Computed values

At the transition-state theory on optB88-vdW//r²SCAN+rVV10 level, the reaction [C4H7O2]* + Mo(CO)6 → [C4H7O2]Mo(CO)5* + CO at a full inhibitor layer of butanoic acid (bound by nPrCOOH + OH* → C4H7O2* + H2O; 3.4 per nm²), less one molecule per cell, on OH-terminated amorphous SiO2 (4.1 OH nm⁻²) (in-plane cell area 1.45 nm², pressure of the gas 10 Pa) (remark: not checked against measurements; a higher saddle may lie on the way; an unconfirmed saddle; one patch of a glass that a learned potential made; the slab has a lower form; with estimated vibrations) shows a Arrhenius activation energy of the reaction from the adsorbed state (250 °C) of 1.20 eV, a log10 of the rate constant of the reaction from the adsorbed state in s⁻¹ (250 °C) of 1.5, a log10 of the reverse rate constant in s⁻¹ (250 °C) of 11.1 and a log10 of the reaction probability per collision (250 °C) of -7.4.